Within r2SCAN, PtPdSi2 (space group Pmc21) (-1% uniaxial strain along [001]) is found to have a first-shell Pd bond distance (max.) of 2.930 Å and a mean lateral strain ε_lat of 0.303 %.
Within PBE, Hf3Ti2N5 (space group C2/m) (+1.5% biaxial strain in the (100) plane) is found to have a first-shell Hf bond distance (max.) of 2.281 Å and a strain along the (100) plane normal of -1.099 %.
tetragonal TaScO₄ (space group P-4m2, no. 115) was studied in SevenNet-l3i5+D3(BJ) (machine-learned potential) (remark: without LO-TO splitting), where its ω_max(Γ) equals 687 1/cm.
Within r2SCAN, tetragonal La₂ZnO₄ (space group I4/mmm, no. 139) (applied [110]–[001] shear of +3.38%) is found to have a calculated band gap of 1.03 eV.